## a-InGaZnO₄, O atom (bonded to 2 In and 2 Zn; 2.77 Å from the defect) at interstitial H (charge -1; as H on metal; nearest metals Zn at 1.6 Å, Ga at 1.9 Å, Zn at 2.7 Å, Zn at 3.0 Å and Zn at 3.6 Å)
r2SCAN results
remark: not checked against measurements; a learned potential made the glass; usually not the lowest form at this charge; without the cell's charged background, about 0.2 eV higher per unit of positive charge; with the core hole its sign may differ
initial-state ΔBE(O 1s) vs. the O mean in the defect-free film: 0.02 eV
O 1s binding energy shift in the initial-state approximation, relative to the same atom without the defect: -0.34 eV